Cr15Sb (Cm), pair in the middle configuration / HSE06 hybrid DFT (remark: doubtful: it includes the strain energy of another functional's geometry) / pair interaction energy (negative = attractive) -0.136 eV